First-principles data

[DFT-LDA] Ag2GaBS4 (I-4, No. 82): calculated VBM–CBM gap = 1.5 eV
[hybrid DFT (HSE06)] half-Heusler HfPdSn, biaxially strained by +2.4% in the (111) plane, cell otherwise fixed: calculated VBM–CBM gap = 0.4 eV